Calculated properties

r2SCAN predicts that a dilute Mg solute in Ta3Si (P42/n) has an E_sol(Mg) of 1.37 eV, an enthalpy of solution of Mg at saturation of 1.37 eV, a volume change per Mg solute atom of 1.1 Å3 and a Mg–vacancy binding energy of 0.39 eV.